formula & space group & theory & heat of formation [eV per atom] \\
\hline
ScGaS3 & R3c & DFT (PBE) & -1.18 \\